Calculated properties

At the DFT (LDA) level, the (100) surface of Ti6RhCu (space group I4/mmm) (4.3 Å film) (remark: doubtful: it includes the strain energy of another functional's geometry) shows a γ_surf of 2.2 J/m^2.
At the DFT (r2SCAN) level, Cu3RuY4(110) (space group P4/mmm) (4.8 Å thick) shows a γ_surf of 1.2 J/m^2.
At the hybrid DFT (HSE06) level, Zn2Pd5Si(100) (space group Pbam) (13.4 Å thick) (remark: doubtful: it includes the strain energy of another functional's geometry) shows a γ_surf of 1.3 J/m^2.
According to r2SCAN+rVV10+SOC, InLaPo2(110) (space group Amm2) (9.7 Å thick) (remark: doubtful: it includes the strain energy of another functional's geometry) has a γ_surf of 0.5 J/m^2.